{"formula": "WB₆O₁₂", "sg": "R3̄", "case": "compare: mixture", "xc": "DFT (PBEsol)", "DFT energy gap at the PBEsol level [eV]": 3.46}
{"formula": "MnP-type PdSn", "case": "compare: mixture", "xc": "DFT (PBEsol)", "DFT energy gap at the PBEsol level [eV]": 0.00, "measured": "band gap = 0 eV (B31, a metal, no gap)"}
{"formula": "SrBeSi", "sg": "P6₃/mmc", "case": "compare: mixture", "xc": "DFT (PBEsol)", "DFT energy gap at the PBEsol level [eV]": 0.00}
{"formula": "CaTaN₂", "sg": "Fd3̄m", "case": "compare: mixture", "xc": "DFT (PBEsol)", "DFT energy gap at the PBEsol level [eV]": 0.00}
{"formula": "SrY₂Zr₆N₉", "sg": "C2/m", "case": "compare: mixture", "xc": "DFT (PBEsol)", "DFT energy gap at the PBEsol level [eV]": 0.00}
{"formula": "BaTi4O3N3", "sg": "I4/mmm", "case": "compare: mixture", "xc": "DFT (PBEsol)", "DFT energy gap at the PBEsol level [eV]": 0.00}
{"formula": "CoBe₂", "sg": "Cmmm", "case": "compare: elements", "xc": "DFT (PBEsol)", "DFT energy gap at the PBEsol level [eV]": 0.00}